Computed values

formula	system	theory	remark	smallest-magnitude principal value of the ²⁷Al hyperfine tensor [MHz]	intermediate-magnitude principal value of the ²⁷Al hyperfine tensor [MHz]	largest-magnitude principal component of A(²⁷Al) [MHz]
aluminum nitride (AlN)	Zr(Al)-B(Al), charge 0, spin 1/2, about C1 symmetry, nucleus: Al with 4 N at 1.87 to 1.91 Å, 3.03 Å from the atom with the most spin	hybrid DFT (HSE06)	the isotropic part lacks core polarization	37.3	38.1	38.9
corundum (alumina)	Ca(Al), charge +2, spin 3/2, about C3 symmetry, nucleus: Al with 6 O at 1.80 to 2.13 Å, 2.13 Å from the atom with the most spin, mean of 3 alike	hybrid DFT (HSE06)	the ground state is unsure; the isotropic part lacks core polarization	-7.98	-8.60	-8.81